First-principles data

Crystal & System & Theory & Remark & QTAIM charge of the reacting Ru atom at the transition state [e] & QTAIM charge of the reacting C atom at the transition state [e] & QTAIM charge of the reacting H atom at the transition state [e] \\
\hline
pristine Ru(0001) & reaction HfCp(NMe2)3 → C11H22HfN3* + H* (by C-H scission; HfCp(NMe2)3 = (cyclopentadienyl)tris(dimethylamido)hafnium) at a full inhibitor layer of diethyl sulfide (bound by Et2S → C2H5S* + C2H5*; 2.5 per nm²), lateral cell area: 1.57 nm² & r²SCAN+rVV10 & an unconfirmed saddle; the inhibitors move aside, over an unknown barrier & 0.09 & 0.28 & -0.10 \\